the reaction Mo(N(CH3)2)4(g) + 16/3 O3(g) → Mo(s) + 8 CO2(g) + 12 H2(g) + 2 N2(g)
functional: r2SCAN+rVV10//rev-vdW-DF2
remark: this method missed its lab check, putting depositions too far uphill
ΔE$_{rxn}$ (electronic): -37.03 eV
reaction free energy ΔG(T = 200 °C, p$_i$ = 1 bar for each gas): -48.57 eV
reaction free energy ΔG(T = 300 °C, p$_i$ = 1 bar for each gas): -50.52 eV
reaction free energy ΔG(T = 400 °C, p$_i$ = 1 bar for each gas): -52.49 eV

reaction Ru(acac)3(g) + 3/4 (CH3)3CNH2(g) → Ru(s) + 57/8 C2H4(g) + 3 CO2(g) + 3/4 HCN(g), acac: acetylacetonate
functional: RPBE//rev-vdW-DF2
remark: this method missed its lab check, putting depositions too far uphill
ΔE$_{rxn}$ (electronic): 3.28 eV
reaction free energy ΔG(T = 200 °C, p$_i$ = 1 bar for each gas): -4.25 eV
reaction free energy ΔG(T = 300 °C, p$_i$ = 1 bar for each gas): -5.66 eV
reaction free energy ΔG(T = 400 °C, p$_i$ = 1 bar for each gas): -7.05 eV

reaction 1/2 [RhCl(CO)2]2(g) + 1/6 B2H6(g) → Rh(s) + 1/3 BCl3(g) + 2 CO(g) + 1/2 H2(g)
functional: rev-vdW-DF2
remark: this method missed its lab check, putting depositions too far uphill
ΔE$_{rxn}$ (electronic): 1.13 eV
reaction free energy ΔG(T = 200 °C, p$_i$ = 1 bar for each gas): -0.44 eV
reaction free energy ΔG(T = 300 °C, p$_i$ = 1 bar for each gas): -0.73 eV
reaction free energy ΔG(T = 400 °C, p$_i$ = 1 bar for each gas): -1.02 eV

the reaction 1/2 [RhCl(PF3)2]2(g) + 3/2 [Al(CH3)2Cl]2(g) + 2 H2(g) → RhAl(s) + 2 Al(CH3)Cl2(g) + 2 PF3(g) + 4 CH4(g)
functional: r2SCAN+rVV10//rev-vdW-DF2
remark: this method missed its lab check, putting depositions too far uphill
ΔE$_{rxn}$ (electronic): -2.30 eV
reaction free energy ΔG(T = 200 °C, p$_i$ = 1 bar for each gas): -4.96 eV
reaction free energy ΔG(T = 300 °C, p$_i$ = 1 bar for each gas): -5.52 eV
reaction free energy ΔG(T = 400 °C, p$_i$ = 1 bar for each gas): -6.07 eV